Simulation summary

Compound	Symmetry	Functional	Remark	Exothermicity of N2 uptake (RPA) [eV per molecule]
VAs2	C2/m	the RPA on a reaction (on r2SCAN's orbitals, with some energies from r2SCAN)	from its rivals	1.93
TaIrSi	Pnma	the RPA on a reaction (on r2SCAN's orbitals)	-	2.99